First-principles data

Within HISS, the (100) surface of Ga5NAs4 (Imm2) (3.8 Å film) is found to have a computed bandgap energy of 2.87 eV. The (112̄0) surface of C4 Ti2 V1 W1 (R3m) (4.5 Å slab) was studied in HSE06, where its computed bandgap energy equals 0.00 eV. Within HSE06, the (010) surface of Pb1 S1 Se1 Sn1 (Cm) (12.6 Å slab) is found to have an electron affinity (EA) of 3.28 eV. The (11-20) surface of LaYS2 (R-3m) (3.9 Å film) was studied in PBEsol, where its γ_surf equals 1.17 J/m^2. The (110) surface of Nb1 Ni1 Sn1 (F4̄3m) (8.4 Å slab) was studied in r2SCAN (remark: doubtful), where its average DOS within approximately ±0.2 eV of the Fermi level equals 0.460 states/eV per atom. Within PBEsol+DMFT, the (11-20) surface of CsCrSe2 (R-3m) (7.7 Å film) is found to have a largest paramagnetic-state d-shell local moment at long times of 3.279 μB and a maximum equal-time d-shell moment of 3.466 μB. The (110) surface of Ti5Mo (P-1) (7.9 Å film) was studied in HSEsol, where its computed bandgap energy equals 0.00 eV. Within HISS, the (11-20) surface of PbMn2Cl6 (P-31m) (9.7 Å film) is found to have a computed bandgap energy of 4.65 eV. Br3 Cl1 Cs4 I4 Sn2 (C2/m) was studied in HSE06, where its mass density equals 3.950 g/cc, its ⟨dNN⟩ equals 3.244 Å, its unit-cell parameter a equals 8.205 Å, its cell length b equals 19.39 Å, its lattice parameter c equals 8.205 Å and its lattice parameter β (conventional cell) equals 91.23 deg. Within HSE06, Pb8 S1 Se3 Te4 (R3̄m) is found to have a computed max. energy gap near EF of 0.927 eV and a computed HOMO-LUMO energy gap ΔEHL of 0.927 eV. Within vdW-DF2, a S-on-As substitution (next to 2 B) in As4 B1 Ga1 In2 (Pmm2) (1 of 16 replaced) (remark: doubtful: the moment doesn't fit the electron count, so bands are partly filled on this k-mesh) is found to have a net μ_spin per cell of 0.704 μB and a maximum local spin moment of 0.191 μB. An Al-on-Fe substitution in Fe3 Pt1 (Pm3̄n) (1 of 24 replaced) was studied in PBEsol, where its average DOS within approximately ±0.4 eV of the Fermi level equals 0.868 states/eV per atom, its spin polarization near the Fermi level equals -43.57 %, its net μ_spin per cell equals 63.81 μB and its maximum local spin moment equals 2.699 μB. The (110) surface of Co4 Ga5 Mn1 (P4/mmm) (4.0 Å slab) was studied in HSE06 (remark: doubtful), where its electron work function equals 4.34 eV. Au5 Ge1 Zn4 (P4/mmm) was studied in PBEsol, where its average DOS within approximately ±0.2 eV of the Fermi level equals 0.238 states/eV per atom. Within r2SCAN, a neutral Nb vacancy (next to 5 Nb and 3 Ta) in Nb5 Ta2 (C2/m) (supercell size: 28 atoms) is found to have a mean radial displacement of the defect's first coordination shell (positive outward) of -0.118 Å and a maximum host-atom displacement Δr_max of 0.174 Å. Within HSE06, a S-on-P substitution in Ba2 Mg1 P2 (Ibam) (1 of 12 replaced) is found to have a computed max. energy gap near EF of 1.276 eV and a computed HOMO-LUMO energy gap ΔEHL of 0.000 eV.